Simulation summary

Calculations on hexagonal AlPtLu in P-62m with r²SCAN yield a coherence length without defects in r2SCAN of 1950 nm, a London penetration depth without defects of 60 nm, a product of λ and the phonons' mean square energy in r2SCAN of 104 meV² and a logarithmic mean energy of the phonons that couple in r2SCAN of 11.2 meV.